{"formula": "Ge3 Mn5", "sg": "P6_3/mcm", "xc": "r2SCAN+rVV10", "magnetic moment [μ_B/atom]": 1.9, "experiment": "saturation moment per atom 1.56 μB (Mn5Si3 type)"}